r²SCAN run on orthorhombic CoVO₃ (No. 62) finished: net moment = 0.00 μB per atom
r2SCAN+rVV10 run on orthorhombic Li₅BO₄ (No. 63) finished: net moment = 0.00 μB per atom
r2SCAN+D4 run on orthorhombic GeNCl (No. 59) finished: net moment = 0.00 μB per atom
r²SCAN run on orthorhombic ScMn₂ (No. 63) finished: net moment = 0.02 μB per atom